Computed values

[rigid-ion Morse (force field)] MnZrO₃ [R3c, no. 161], (0001) biaxial strain, ε = -0.75%: strain energy Es = 1.163 meV atom⁻¹, mean in-plane stress (negative in compression) = -2.017 GPa